DFT results

crystal & space group & case & method & remark & energy relative to the ordered Fmm2 structure [meV/atom] \\
\hline
Mg2Pt4AlGa3 & C2 & - & DFT-LDA & doubtful: it includes the strain energy of another functional's geometry & -0.541 \\
Cu2HgSnS2Se2 & P1 & - & optPBE-vdW & doubtful: it includes the strain energy of another functional's geometry & 7.434 \\
Ag2HgSnS2Se2 & Amm2 & - & GGA-PBEsol & - & 1.020 \\
Ag2HgGeO4 & Aem2 & - & vdW-DF-cx & doubtful: it includes the strain energy of another functional's geometry & -9.060 \\
Zr4N4AtI3 & Pmm2 & - & rev-vdW-DF2 & - & 0.163 \\
Ag2HgSiSe2Te2 & Cm & Cm order with 58% unlike pairs & r²SCAN & - & -1.162 \\
Cs2RbTaS2Se2 & P2 & - & HSE & - & -2.459 \\
ScMo2AlIn3 & Cmmm & Cmmm order with 25% unlike pairs & HSE & doubtful: it includes the strain energy of another functional's geometry & -12.49 \\
Li2HgSiS2Se2 & C2 & - & PBE0 & doubtful: it includes the strain energy of another functional's geometry & -5.601 \\
Ag2ZnSnS2Te2 & Aem2 & - & r²SCAN & doubtful: it includes the strain energy of another functional's geometry & 51.16 \\
Ag2GeSiTe4 & Ama2 & - & GGA-PBEsol & - & 33.37 \\
AgAuAl & Cmmm & - & EAM (force field) & doubtful: it relaxed to a cell whose proportions differ from the given one's by over 8% & -10.62 \\